| Formula | System | Functional | Remark | Result |
|---|---|---|---|---|
| reaction Ru(CH2CHCH2)2(cod)* → Ru(cyclo[CCH2CH2CHCHCH2CH2CH])(CH2CHCH2)2* + H* on Ru(0001) precovered with 10.1 H per nm² | 1.59 nm² cell, cod: 1,5-cyclooctadiene | harmonic transition-state theory on r2SCAN+rVV10//rev-vdW-DF2 | the same calculation in rev-vdW-DF2 missed its lab check on clean surfaces' barriers; the search may have missed a lower arrangement of the layer; may be too fast, as any rise to the separated fragments isn't counted | lg(k_fwd/s⁻¹) at 200 °C 2.3; lg(k_fwd/s⁻¹) at 300 °C 4.1; lg(k_fwd/s⁻¹) at 400 °C 5.4 |
| reaction Pt(CH2CHCH2)2* → Pt(CH2CHCH2)(CH2CHCH)* + H* on Si-terminated PtSi(011) (axes b < a < c) precovered with 2.5 H per nm² | 1.58 nm² cell | harmonic transition-state theory on RPBE//rev-vdW-DF2 | the barrier may be too low, as DFT didn't follow the whole path; may be too fast, as any rise to the separated fragments isn't counted | lg(k_fwd/s⁻¹) at 200 °C 4.9; lg(k_fwd/s⁻¹) at 300 °C 6.3; lg(k_fwd/s⁻¹) at 400 °C 7.3; log₁₀ of the reaction probability per gas-surface collision at 300 °C, without blocking by the layer 0.0 |
| reaction Rh(hfac)(CO)2* → Rh(CO)2* + hfac* on Rh(111) precovered with 0.6 hfac per nm² | 1.57 nm² cell, hfac: hexafluoroacetylacetonate | harmonic transition-state theory on rev-vdW-DF2 | this method missed its lab check on clean surfaces' barriers; the saddle is mainly another motion than the bond's breaking; may be too fast, as any rise to the separated fragments isn't counted | lg(k_fwd/s⁻¹) at 200 °C 4.5; lg(k_fwd/s⁻¹) at 300 °C 6.0; lg(k_fwd/s⁻¹) at 400 °C 7.1; log₁₀ of the reaction probability per gas-surface collision at 300 °C, without blocking by the layer 0.0 |
| elementary step acac* + HCOOH* -> Hacac* + HCOO* on the Cu(111) surface | Hacac: acetylacetone (enol), acac: acetylacetonate | harmonic transition-state theory on r2SCAN+rVV10//rev-vdW-DF2 | the same calculation in rev-vdW-DF2 missed its lab check on barriers; no saddle, as the path falls straight to the products | log10(k_f/s⁻¹) at 200 °C, per site at unit coverages 12.6; log10(k_f/s⁻¹) at 300 °C, per site at unit coverages 12.2; log10(k_f/s⁻¹) at 400 °C, per site at unit coverages 11.9; log10(k_rev/s⁻¹) at 300 °C, per site at unit coverages 9.3 |
| the reaction SiClN(CH3)2* → N(CH3)2* + SiCl* on Si-terminated Mo5Si3(110) | - | harmonic transition-state theory on r2SCAN+rVV10//rev-vdW-DF2 | the same calculation in rev-vdW-DF2 missed its lab check on barriers | lg(k_fwd/s⁻¹) at 200 °C 1.1; lg(k_fwd/s⁻¹) at 300 °C 3.0; lg(k_fwd/s⁻¹) at 400 °C 4.3; log10(k_rev/s⁻¹) at 300 °C, per site at unit coverages 0.8 |
| the reaction cyclo[CCH2CH2CHCCHCH2CH]* → cyclo[CCHCH2CHCCHCH2CH]* + H* on Pt(111) | - | harmonic transition-state theory on r2SCAN+rVV10//rev-vdW-DF2 | the same calculation in rev-vdW-DF2 missed its lab check on barriers | lg(k_fwd/s⁻¹) at 200 °C 6.4; lg(k_fwd/s⁻¹) at 300 °C 7.6; lg(k_fwd/s⁻¹) at 400 °C 8.4; log10(k_rev/s⁻¹) at 300 °C, per site at unit coverages 4.7 |
| reaction Ir(Me-amd)(CO)2* → Ir(CO)2* + Me-amd* on Ir(111) precovered with 5.6 CO per nm² | 1.61 nm² cell, Me-amd: N,N'-dimethylacetamidinate | harmonic transition-state theory on RPBE//rev-vdW-DF2 | a lower path may have been missed; DFT didn't follow the whole path; may be too fast, as any rise to the separated fragments isn't counted; the reactant is unbound in this method, so this means little | lg(k_fwd/s⁻¹) at 200 °C -0.1; lg(k_fwd/s⁻¹) at 300 °C 2.0; lg(k_fwd/s⁻¹) at 400 °C 3.5 |
| splitting of adsorbed SiH₃Cl into adsorbed SiH₂Cl and one hydrogen adatom on Si-terminated NbSi₂(10-12) with silicon predeposited at an areal density of 13.7 atoms/nm² | 1.53 nm² cell | harmonic transition-state theory on rev-vdW-DF2 | this method missed its lab check on clean surfaces' barriers; the layer has a lower arrangement that the search missed | lg(k_fwd/s⁻¹) at 200 °C 6.7; lg(k_fwd/s⁻¹) at 300 °C 7.5; lg(k_fwd/s⁻¹) at 400 °C 8.0; log10 of the reactive sticking coefficient at 300 °C -4.3 |
| the reaction RuCl(CO)3* → RuCl(CO)2* + CO* on Al/Ru-terminated RuAl(110) | - | harmonic transition-state theory on optB88-vdW//rev-vdW-DF2 | the same calculation in rev-vdW-DF2 missed its lab check on barriers | lg(k_fwd/s⁻¹) at 200 °C 12.5; lg(k_fwd/s⁻¹) at 300 °C 12.6; lg(k_fwd/s⁻¹) at 400 °C 12.7; log10(k_rev/s⁻¹) at 300 °C, per site at unit coverages 9.9 |
| reaction Al(CH3)2(Cp)* → Al(CH3)2* + (Cp)* on Al-terminated Ni2Al3(10-11) | - | harmonic transition-state theory on optB88-vdW//rev-vdW-DF2 | the same calculation in rev-vdW-DF2 missed its lab check on barriers; an adsorbate's ring lies on the surface, and has nearly left its metal | lg(k_fwd/s⁻¹) at 200 °C 13.0; lg(k_fwd/s⁻¹) at 300 °C 13.1; lg(k_fwd/s⁻¹) at 400 °C 13.1 |
| reaction Ni(tmeda)Cl2* → Ni(tmeda)Cl* + Cl* on Ni/Si-terminated NiSi(111) precovered with 5.2 CH3 per nm² | 1.54 nm² cell, tmeda: tetramethylethylenediamine | harmonic transition-state theory on optB88-vdW//rev-vdW-DF2 | the same calculation in rev-vdW-DF2 missed its lab check on clean surfaces' barriers; DFT didn't follow the whole path; may be too fast, as any rise to the separated fragments isn't counted | lg(k_fwd/s⁻¹) at 200 °C 2.6; lg(k_fwd/s⁻¹) at 300 °C 4.4; lg(k_fwd/s⁻¹) at 400 °C 5.6; log₁₀ of the reaction probability per gas-surface collision at 300 °C, without blocking by the layer -6.2 |
| the reaction TiCl4* + SiH3* → TiCl3* + SiH3Cl* on Si/Ti-terminated C54-TiSi2(131) (axes a < b < c) | - | harmonic transition-state theory on RPBE//rev-vdW-DF2 | the saddle has no imaginary mode on a rigid slab; the barrier may be too low, as DFT didn't follow the whole path | log10(k_f/s⁻¹) at 200 °C, per site at unit coverages 0.2; log10(k_f/s⁻¹) at 300 °C, per site at unit coverages 2.5; log10(k_f/s⁻¹) at 400 °C, per site at unit coverages 4.0; log10(k_rev/s⁻¹) at 300 °C, per site at unit coverages -0.7 |
| CH₂CHCH₂(ads) → CH₂CHCH(ads) + H(ads) on RhSi(011) (MnP structure, b < a < c), Si termination, Si precoverage 10.1 nm⁻² | 1.58 nm² cell | harmonic transition-state theory on r2SCAN+rVV10//rev-vdW-DF2 | the same calculation in rev-vdW-DF2 missed its lab check on clean surfaces' barriers; the surface itself rearranges; an adsorbed state may be short-lived; the search may have missed a lower arrangement of the layer | lg(k_fwd/s⁻¹) at 200 °C -4.3; lg(k_fwd/s⁻¹) at 300 °C -1.2; lg(k_fwd/s⁻¹) at 400 °C 1.0 |
| reaction CN* → C* + N* on Al-terminated D023-ZrAl3(110) | - | harmonic transition-state theory on rev-vdW-DF2 | this method missed its lab check on barriers | lg(k_fwd/s⁻¹) at 200 °C 0.2; lg(k_fwd/s⁻¹) at 300 °C 2.3; lg(k_fwd/s⁻¹) at 400 °C 3.8; log10(k_rev/s⁻¹) at 300 °C, per site at unit coverages -2.2 |
| step TiBr₄* + SiCl₃* → TiBr₃* + SiBrCl₃* on the Si-terminated (210) facet of TiSi (axes b < c < a) | - | harmonic transition-state theory on rev-vdW-DF2 | this method missed its lab check on barriers; only an estimate, as no saddle converged | log10(k_f/s⁻¹) at 200 °C, per site at unit coverages -3.0; log10(k_f/s⁻¹) at 300 °C, per site at unit coverages 0.0; log10(k_f/s⁻¹) at 400 °C, per site at unit coverages 2.1; log10(k_rev/s⁻¹) at 300 °C, per site at unit coverages 13.1 |
| reaction MoH2Cp2* + O* → MoH2(cyclo[CCHCHCHCH])(Cp)* + OH* on Mo(321) precovered with 10.8 O per nm² | 1.67 nm² cell | harmonic transition-state theory on rev-vdW-DF2 | this method missed its lab check on clean surfaces' barriers; an adsorbate's ring lies on the surface, and has nearly left its metal; an adsorbed state may be short-lived; it may split as it lands; the barrier may be far too high, as the path may not begin at the reactant's lowest pose; may be too fast, as any rise to the separated fragments isn't counted | log10(k_f/s⁻¹) at 200 °C, per site at unit coverages -7.6; log10(k_f/s⁻¹) at 300 °C, per site at unit coverages -3.9; log10(k_f/s⁻¹) at 400 °C, per site at unit coverages -1.4 |
| CH₃CH₂CH₂C* → CH₃CH₂CHC* + H* on the Mo/Si-terminated (110) surface of tetragonal MoSi₂ | - | harmonic transition-state theory on r2SCAN+rVV10//rev-vdW-DF2 | the same calculation in rev-vdW-DF2 missed its lab check on barriers | lg(k_fwd/s⁻¹) at 200 °C 6.3; lg(k_fwd/s⁻¹) at 300 °C 7.6; lg(k_fwd/s⁻¹) at 400 °C 8.5; log10(k_rev/s⁻¹) at 300 °C, per site at unit coverages 10.7 |
| Si₃H₈(ads) → SiH₃SiH₂SiH₂(ads) + H(ads) on acac-precovered (2.6 nm⁻²) Co/Si-terminated CoSi(100) | 1.56 nm² cell, acac: acetylacetonate | harmonic transition-state theory on r2SCAN+rVV10//rev-vdW-DF2 | the same calculation in rev-vdW-DF2 missed its lab check on clean surfaces' barriers; an adsorbate has partly split; it may split as it lands; the slab's lower magnetic state isn't used | lg(k_fwd/s⁻¹) at 200 °C 5.4; lg(k_fwd/s⁻¹) at 300 °C 6.9; lg(k_fwd/s⁻¹) at 400 °C 7.9 |
| surface reaction SiH₃SiH(a) → SiH₃(a) + SiH(a) on ZrSi₂(021) terminated by Si (cell with c < a < b) | - | harmonic transition-state theory on optB88-vdW//rev-vdW-DF2 | the same calculation in rev-vdW-DF2 missed its lab check on barriers; a bond is so stretched that an adsorbate may be little more than its pieces; the barrier may be far too high, as the path may not begin at the reactant's lowest pose; the path may not begin at the reactant's pose | lg(k_fwd/s⁻¹) at 200 °C 7.1; lg(k_fwd/s⁻¹) at 300 °C 8.1; lg(k_fwd/s⁻¹) at 400 °C 8.9 |
| reaction chd* → cyclo[CH2CHCHCHCHCH]* + H* on Si/Ti-terminated Ti5Si3(0001) | chd: 1,3-cyclohexadiene | harmonic transition-state theory on optB88-vdW//rev-vdW-DF2 | the same calculation in rev-vdW-DF2 missed its lab check on barriers; the program warned about an electronic state | lg(k_fwd/s⁻¹) at 200 °C 6.9; lg(k_fwd/s⁻¹) at 300 °C 8.1; lg(k_fwd/s⁻¹) at 400 °C 9.0; log10(k_rev/s⁻¹) at 300 °C, per site at unit coverages -1.3; log10 of the reactive sticking coefficient at 300 °C 0.0 |
| reaction Cu(P(CH3)3)(acac)* → Cu(P(CH3)3)* + acac* on Al-terminated θ-CuAl2(001) precovered with 16.4 H per nm² | 1.83 nm² cell, acac: acetylacetonate | harmonic transition-state theory on optB88-vdW//rev-vdW-DF2 | the same calculation in rev-vdW-DF2 missed its lab check on clean surfaces' barriers; the surface itself rearranges; a bond is so stretched that an adsorbate may be little more than its pieces; the layer rearranges into a higher form than its reference, and a lower one may exist; an adsorbed state may be short-lived; it may split as it lands; may include a further rebuilding of the surface; may be too fast, as any rise to the separated fragments isn't counted; further bonds break past the saddle | lg(k_fwd/s⁻¹) at 200 °C 12.5; lg(k_fwd/s⁻¹) at 300 °C 12.7; lg(k_fwd/s⁻¹) at 400 °C 12.8 |
| surface reaction CHOH_ads → COH_ads + H_ads on HfN(100), Hf/N termination | - | harmonic transition-state theory on optB88-vdW//rev-vdW-DF2 | the same calculation in rev-vdW-DF2 missed its lab check on barriers | lg(k_fwd/s⁻¹) at 200 °C 0.0; lg(k_fwd/s⁻¹) at 300 °C 2.2; lg(k_fwd/s⁻¹) at 400 °C 3.7; log10(k_rev/s⁻¹) at 300 °C, per site at unit coverages 5.0 |
| dissociation of adsorbed H₂ into 2 adsorbed H on Al/Sc-terminated Al₃Sc(111) precovered with CH₃ at 8.6 per nm² | 1.16 nm² cell | harmonic transition-state theory on optB88-vdW//rev-vdW-DF2 | the same calculation in rev-vdW-DF2 missed its lab check on clean surfaces' barriers | lg(k_fwd/s⁻¹) at 200 °C 3.7; lg(k_fwd/s⁻¹) at 300 °C 4.7; lg(k_fwd/s⁻¹) at 400 °C 5.4; log10(k_rev/s⁻¹) at 300 °C, per site at unit coverages 2.5; log₁₀ of the reaction probability per gas-surface collision at 300 °C, without blocking by the layer -6.5 |
| reaction IrCl* → Ir* + Cl* on Al/Ir-terminated IrAl(110) precovered with 3.9 I per nm² | 1.02 nm² cell | harmonic transition-state theory on rev-vdW-DF2 | this method missed its lab check on clean surfaces' barriers | lg(k_fwd/s⁻¹) at 200 °C 7.3; lg(k_fwd/s⁻¹) at 300 °C 8.2; lg(k_fwd/s⁻¹) at 400 °C 8.9; log10(k_rev/s⁻¹) at 300 °C, per site at unit coverages 10.2 |
| the reaction Al(CH3CH(CH2)CH3)F* → AlF* + CH3CH(CH2)CH3* on Al-terminated NiAl(100) | - | harmonic transition-state theory on r2SCAN+rVV10//rev-vdW-DF2 | the same calculation in rev-vdW-DF2 missed its lab check on barriers; the saddle has no imaginary mode on a rigid slab; the barrier may be too low, as DFT didn't follow the whole path | lg(k_fwd/s⁻¹) at 200 °C 8.1; lg(k_fwd/s⁻¹) at 300 °C 8.8; lg(k_fwd/s⁻¹) at 400 °C 9.4; log10(k_rev/s⁻¹) at 300 °C, per site at unit coverages 5.4 |
| CH₃NCCH* → CH₃N* + CHC* step on the ScSi(010) slab with Sc and Si in its terminating layer (bulk axis order c < a < b) | - | harmonic transition-state theory on rev-vdW-DF2 | this method missed its lab check on barriers | lg(k_fwd/s⁻¹) at 200 °C -0.9; lg(k_fwd/s⁻¹) at 300 °C 1.6; lg(k_fwd/s⁻¹) at 400 °C 3.3; log10(k_rev/s⁻¹) at 300 °C, per site at unit coverages 7.9 |
| reaction CH4* → CH3* + H* on Si-terminated IrSi(011) (axes b < a < c) precovered with 8.9 CH3 per nm² | 1.57 nm² cell | harmonic transition-state theory on RPBE//rev-vdW-DF2 | the layer rearranges into a lower form than its reference; the layer has a lower arrangement that the search missed; counts from the reactant's rearranged layer; the top may be too high, as its layer is in a higher form than the reactant's | lg(k_fwd/s⁻¹) at 200 °C -18.5; lg(k_fwd/s⁻¹) at 300 °C -13.7; lg(k_fwd/s⁻¹) at 400 °C -10.3 |
| Al(CH₃)₂–Cl bond-breaking step Al(CH₃)₂Cl* → Al(CH₃)₂* + Cl* on Al-terminated Al₃Ti(110) with 3.6 N(CH₃)₂ nm⁻² preadsorbed | 1.4 nm² cell | harmonic transition-state theory on RPBE//rev-vdW-DF2 | an adsorbed state may be short-lived; the layer rearranges into a higher form than its reference, and a lower one may exist; may be too fast, as any rise to the separated fragments isn't counted; the reactant is unbound in this method, so this means little | lg(k_fwd/s⁻¹) at 200 °C 0.6; lg(k_fwd/s⁻¹) at 300 °C 2.3; lg(k_fwd/s⁻¹) at 400 °C 3.5 |
| surface reaction CH₃N(CH₃)CH₂CH₂N_ads → CH₃N(CH₂)CH₂CH₂N_ads + H_ads on CoSi₂(110), Co/Si termination | - | harmonic transition-state theory on r2SCAN+rVV10//rev-vdW-DF2 | the same calculation in rev-vdW-DF2 missed its lab check on barriers | lg(k_fwd/s⁻¹) at 200 °C 4.2; lg(k_fwd/s⁻¹) at 300 °C 5.9; lg(k_fwd/s⁻¹) at 400 °C 7.1; log10(k_rev/s⁻¹) at 300 °C, per site at unit coverages 4.6 |
| dissociation of adsorbed Co(cyclo[CCHCHCHCH]) into Co* and cyclo[CCHCHCHCH]* on Co(0001) | - | harmonic transition-state theory on r2SCAN+rVV10//rev-vdW-DF2 | the same calculation in rev-vdW-DF2 missed its lab check on barriers; an adsorbate's ring lies on the surface, and has nearly left its metal; the saddle has no imaginary mode on a rigid slab; its magnetic state may differ from rev-vdW-DF2's | lg(k_fwd/s⁻¹) at 200 °C 5.5; lg(k_fwd/s⁻¹) at 300 °C 6.8; lg(k_fwd/s⁻¹) at 400 °C 7.7 |